Relaxed structures from a DFT study of the ligand transfer F* + HI → I* + HF, which hands I to a top Hf atom (originally bonded to 5 F and 1 O) on amorphous HfO2 with 6.7 F per nm²

They can include metastable forms and reference structures, such as a clean host or a free molecule. Learned potentials proposed many of the starting structures, and made any amorphous part.

A slab (F8H7Hf28IO55), relaxed in r2SCAN+rVV10 with the first 49 atoms held:
99
Lattice="11.0452 0 0 -0.3012 10.8186 0 0 0 27.5" pbc="T T F"
H 3.936 6.808 6
O 4.147 7.473 6.655
H 0.503 1.544 7.021
H 2.618 3.776 7.005
O 1.034 0.885 7.479
O 1.971 3.436 7.627
H 6.892 8.544 7.691
O 1.544 9.102 7.869
O 9.528 8.735 8.066
Hf 3.057 7.979 8.209
H 4.377 10.627 8.22
O 2.018 6.307 8.3
O 4.565 9.685 8.312
O 6.901 8.257 8.61
Hf -0.088 9.996 8.559
O 10.165 4.413 8.75
Hf 2.333 1.742 8.914
O 4.261 1.958 8.916
Hf 1.026 4.792 8.981
H 6.879 6.044 8.958
O 9.872 0.572 9.287
O 6.962 5.309 9.578
O 7.571 2.533 9.751
Hf 8.725 8.243 9.782
O 1.72 0.124 9.932
Hf 5.617 9.168 10.042
O 1.548 3.061 10.13
Hf 8.717 4.309 10.109
O 3.958 7.954 10.117
Hf 5.618 2.347 10.356
O 9.403 6.454 10.389
O 10.53 9.066 10.431
O 5.564 0.263 10.567
Hf 8.797 1.012 10.78
O 7.66 9.826 10.836
O 0.983 5.385 10.872
O 5.046 4.194 10.951
O 6.887 7.56 10.973
O 9.74 2.813 11.215
Hf 6.206 5.764 11.69
O 1.466 8.172 11.661
Hf 0.733 10.249 11.7
Hf -0.152 6.857 11.828
Hf 0.517 3.438 11.92
O 7.726 4.499 11.956
O 4.279 2.079 12.061
O 6.846 1.814 12.203
Hf 3.387 7.977 12.179
O 5.192 9.052 12.168
O 9.972 0.186 12.253
O 0.999 1.505 12.345
O 4.195 6.139 12.369
Hf 5.149 0.299 12.649
O 10.285 5.047 12.597
O 2.799 10.201 12.576
Hf 7.389 8.703 12.735
Hf 4.031 3.959 12.825
O 9.407 8.124 12.802
O 2.046 4.12 13.169
O 6.851 6.832 13.394
O 6.702 10.448 13.501
Hf 7.395 3.163 13.615
O 5.772 4.33 13.683
O 0.443 9.908 13.717
O 0.39 6.878 13.915
Hf 10.777 1.078 13.984
O -0.051 3.167 14.224
O 2.978 8.11 14.227
O 8.827 1.773 14.294
O 4.476 0.132 14.578
O 3.747 2.769 14.631
Hf 10.27 5.156 14.576
O 8.288 4.742 14.749
Hf 10.158 8.608 14.752
Hf 2.237 10.109 14.759
O 7.887 8.689 14.899
O 1.555 1.219 15.025
Hf 1.865 3.363 15.115
Hf 7.908 0.174 15.154
O 6.48 1.767 15.182
O 3.296 5.235 15.329
Hf 7.489 6.618 15.252
O 9.601 10.518 15.323
Hf 1.912 6.853 15.395
O 9.477 6.832 15.608
F 5.45 7.133 15.741
O 0.808 5.077 15.808
O 0.958 8.628 15.847
Hf 4.627 1.617 15.951
F 3.011 10.786 16.613
F 5.261 3.618 16.653
Hf 4.631 5.535 16.792
F 6.787 5.626 16.917
F 3.112 7.038 17.078
F 7.053 10.638 17.081
H 6.399 0.483 17.632
F 5.566 1.048 17.837
I 2.483 2.868 17.903
F 4.54 5.573 18.682

A slab (F7H6Hf28IO55), relaxed in r2SCAN+rVV10 with the first 49 atoms held:
97
Lattice="11.0452 0 0 -0.3012 10.8186 0 0 0 27.5" pbc="T T F"
H 3.936 6.808 6
O 4.147 7.473 6.655
H 0.503 1.544 7.021
H 2.618 3.776 7.005
O 1.034 0.885 7.479
O 1.971 3.436 7.627
H 6.892 8.544 7.691
O 1.544 9.102 7.869
O 9.528 8.735 8.066
Hf 3.057 7.979 8.209
H 4.377 10.627 8.22
O 2.018 6.307 8.3
O 4.565 9.685 8.312
O 6.901 8.257 8.61
Hf -0.088 9.996 8.559
O 10.165 4.413 8.75
Hf 2.333 1.742 8.914
O 4.261 1.958 8.916
Hf 1.026 4.792 8.981
H 6.879 6.044 8.958
O 9.872 0.572 9.287
O 6.962 5.309 9.578
O 7.571 2.533 9.751
Hf 8.725 8.243 9.782
O 1.72 0.124 9.932
Hf 5.617 9.168 10.042
O 1.548 3.061 10.13
Hf 8.717 4.309 10.109
O 3.958 7.954 10.117
Hf 5.618 2.347 10.356
O 9.403 6.454 10.389
O 10.53 9.066 10.431
O 5.564 0.263 10.567
Hf 8.797 1.012 10.78
O 7.66 9.826 10.836
O 0.983 5.385 10.872
O 5.046 4.194 10.951
O 6.887 7.56 10.973
O 9.74 2.813 11.215
Hf 6.206 5.764 11.69
O 1.466 8.172 11.661
Hf 0.733 10.249 11.7
Hf -0.152 6.857 11.828
Hf 0.517 3.438 11.92
O 7.726 4.499 11.956
O 4.279 2.079 12.061
O 6.846 1.814 12.203
Hf 3.387 7.977 12.179
O 5.192 9.052 12.168
O 9.951 0.187 12.266
O 0.98 1.497 12.356
O 4.187 6.137 12.366
Hf 5.174 0.32 12.644
O 10.293 5.042 12.602
O 2.773 10.193 12.578
Hf 7.394 8.697 12.741
Hf 4.05 3.956 12.844
O 9.404 8.12 12.824
O 2.06 4.077 13.178
O 6.857 6.831 13.389
O 6.726 10.459 13.493
Hf 7.412 3.172 13.602
O 5.787 4.366 13.678
O 0.418 9.9 13.73
O 0.398 6.861 13.922
Hf 10.748 1.061 14.001
O -0.05 3.151 14.233
O 2.982 8.093 14.229
O 8.814 1.765 14.34
O 4.472 0.085 14.542
Hf 10.287 5.147 14.586
O 3.777 2.7 14.661
O 8.306 4.737 14.75
Hf 10.143 8.608 14.777
Hf 2.234 10.094 14.75
O 7.842 8.674 14.93
O 1.54 1.19 15.046
O 6.434 1.866 14.955
Hf 1.883 3.32 15.116
Hf 7.814 0.195 15.174
Hf 7.48 6.598 15.248
O 3.315 5.171 15.304
Hf 1.928 6.829 15.393
O 9.531 10.504 15.358
O 9.474 6.825 15.613
F 5.43 7.05 15.738
O 0.831 5.047 15.815
O 0.965 8.604 15.85
Hf 4.72 1.532 15.923
F 3.076 10.76 16.614
F 6.45 0.144 16.72
F 5.339 3.506 16.711
Hf 4.646 5.433 16.784
F 6.795 5.568 16.906
F 3.118 6.94 17.084
I 2.582 2.821 17.917
F 4.587 5.525 18.676
